First-principles data

Q: What does HSE06 give for rhombohedral Ge4S7Se (#160)?
A: The computed largest eigenvalue gap in the neighborhood of the Fermi level is 0.752 eV and the computed energy separation between the highest filled and lowest empty states is 0.752 eV.

Task: estimate the HSE06@PBE result for Na2GeO3 (Cmc21).
Answer: computed largest eigenvalue gap in the neighborhood of the Fermi level 4.842 eV and computed energy separation between the highest filled and lowest empty states 4.842 eV

Task: estimate the r2SCAN result for a selenium-on-arsenic substitution in monoclinic In2Al2P3As (#6) (1 in 4).
Answer: computed largest eigenvalue gap in the neighborhood of the Fermi level 1.445 eV and computed energy separation between the highest filled and lowest empty states 0.000 eV

Task: estimate the HSE06+D3(BJ) result for a neutral sulfur vacancy defect (site 3 of 4) in rhombohedral Mg6ZnS7 (#166) (42-atom cell).
Answer: computed largest eigenvalue gap in the neighborhood of the Fermi level 1.143 eV and computed energy separation between the highest filled and lowest empty states 1.117 eV